First-principles data

[GGA-PBEsol] ordered Cd₀.₅Zn₀.₅S (0 1 0) (space group Cm), 9.8 Å thick: CBM depth below vacuum = 4.10 eV
[HISS+SOC] Au4 Rh1, thin film exposing the (101) face, around 10 Å thick, {531} surface in the parent cubic setting: workfunction = 5.11 eV
[r2SCAN meta-GGA] beta-MoGe₂ (space group I4/mmm), Mo-site vanadium, 1 in every 9 substituted: substitution energy E_sub = 0.04 eV
[revPBE0] Ba3SSe2 (space group C2/c), Sb substituting for S, 1 in 6 (remark: doubtful: differences from other cells or methods may come from unequal k-meshes, smearings or other settings): highest spin moment of any atom = 0.474 Bohr magnetons